Computed values

formula; space group; system; functional; calculated band gap [eV]
Na2LiNiH6; Fm-3m, no. 225; pressurized to 6 GPa; r2SCAN+rVV10; 0.00
CaCuOSe; P4/nmm; on the lattice of CaCuOTe; WC; 0.00
Li3BiO4; I-43m, no. 217; -; WC; 1.38
C14H4S12; P-1, no. 2; pressurized to 6 GPa; HSE06+D3(BJ); 1.46